(010)-oriented AgSn₅ surface in Cmmm, no. 65, d_slab = 14.7 Å / MS-B86bl / WF 4.07 eV
HfTaTi₂Se₈ in C2/m, no. 12, sheet, 1 ML / LDA (remark: doubtful) / WF 5.41 eV
Zr₂InC in R3̄m, no. 166 / r2SCAN / lattice parameter a 3.360 Å / unit-cell parameter c 22.53 Å
Ga₂Al₂BAs₅ in R3m, no. 160 / HISS / calculated smallest direct gap 1.123 eV